First-principles data

Within GGA-PBE, TlGaTe2 [P4/mmm] is found to have a mean density of states in a window of roughly ±0.2 eV centred on E_F of 0.586 states/eV per atom and an average Fermi velocity of 4.981 10⁵ m/s.
Within GGA-PBE, KLiTa2O6 [R3] is found to have an average volume per atom of 12.6 A^3/atom.
Sn3Sb4 [P63/m] was studied in MS2 (remark: doubtful: it includes the strain energy of another functional's geometry), where its formation energy from the elements equals 0.24 eV atom⁻¹.
GaBN2 [R3m] (at 20 GPa) was studied in PET-OMat-S (machine-learned potential) (remark: without LO-TO splitting), where its ω_max(Γ) equals 1123 1/cm.